Compound & Space group & System & Functional & Result & experiment \\
\hline
BGa2Mo & P-1 & - & DFT-r2SCAN & volume 14.6 Å³ per atom & - \\
O5Sr3Zr & P-4n2 & - & DFT-r2SCAN & magnetic moment 0.00 μB per atom & - \\
Fe3Mn4Sb3 & P-3m1 & - & r2SCAN+rVV10 & volume 17.6 Å³ per atom & - \\
BaGe2O4 & Cmmm & - & DFT-r2SCAN & volume 16.0 Å³ per atom & - \\
Mg2In & Cmmm & - & DFT-r2SCAN & density 4.04 g/cm³; cohesive energy 2.06 eV/atom; states at Fermi level 0.366 per eV per atom & - \\
Heusler Ba2HgSn & - & - & r2SCAN+rVV10 & formation energy -0.77 eV per atom & - \\
CTi2 & P-3m1 & double counting: fixed, bands: r2scan, kelvin: 600 & r2SCAN+DMFT at 600 K with a fixed double counting, paramagnetic & paramagnet's gap by DMFT 0.0 eV; mass enhancement by DMFT 1.12; paramagnet's largest lasting local moment along one axis by DMFT 0.10 μB; largest instantaneous local moment along one axis by DMFT 1.54 μB & - \\
Mo2NiB2 & P4/mbm & (111) surface, no spin & DFT-r2SCAN & surface energy 3.35 J/m² & - \\
HfO5W & P-1 & - & r2SCAN+rVV10 & formation energy -2.96 eV per atom & - \\
Be3O7Zr2(111) surface & P-421m & - & DFT-r2SCAN & surface energy 1.39 J/m² & - \\
MgNiO5Zr & Cc & spin polarisation off & r2SCAN+U & calculated least direct gap 1.10 eV & - \\
O10P4 & R3 & - & GW (G0W0 from r2SCAN) & calculated band gap 10.01 eV & O10P4 (amorphous): optical gap 8.6 eV (UV absorption edge) \\
AlMoNbO7 & Cm & spin polarisation off & r2SCAN+rVV10 & density 4.36 g/cm³; cohesive energy 6.25 eV/atom & - \\
Co2PtSc & Fmmm & - & DFT-r2SCAN & density 10.14 g/cm³; energy above competing phases 73 meV/atom; cohesive energy 5.38 eV/atom; states at Fermi level 0.78 per eV per atom & - \\
Ba3RhAs3 & C2/m & - & DFT-r2SCAN & volume 29.1 Å³ per atom & - \\
BaO6PdSc2 & P63/mcm & - & r2SCAN+rVV10 & density 4.53 g/cm³; energy above competing phases 74 meV/atom; cohesive energy 5.96 eV/atom & - \\